HSE06 hybrid DFT predicts that triclinic TlFe2SnCl8 (P1) has a calculated band gap of 1.95 eV.

r2SCAN meta-GGA predicts that cubic CuZn7 (Fm-3m) has a calculated band gap of 0.00 eV.

r2SCAN meta-GGA gives rhombohedral Co2NiCu (R-3m) a calculated band gap of 0.00 eV.

r2SCAN+U+rVV10 gives monoclinic RbZnNiCl6 (C2) a calculated band gap of 0.51 eV.

r2SCAN meta-GGA gives monoclinic BaMnSi2S6 (C2/c) a calculated band gap of 2.25 eV.

HSE06 hybrid DFT gives Fr2LiYI6 (Fm-3m) a calculated band gap of 4.00 eV.

HSE06 hybrid DFT predicts that orthorhombic Tl2SrThCl8 (Pmmm) has a calculated band gap of 4.29 eV.

r2SCAN meta-GGA predicts that orthorhombic La3Cu3Zn (Cmcm) has a calculated band gap of 0.00 eV.

HSE06 hybrid DFT predicts that rhombohedral Li2PuAu2Sb2 (R-3m) has a calculated band gap of 0.00 eV.

HSE06 hybrid DFT predicts that rhombohedral Ta3CSe3 (R-3) has a calculated band gap of 0.00 eV.

HSE06 hybrid DFT gives cubic RbAu (Pm-3m) a calculated band gap of 0.31 eV.

HSE06 hybrid DFT gives Ac2MnIrO8 (P-1) a calculated band gap of 1.09 eV.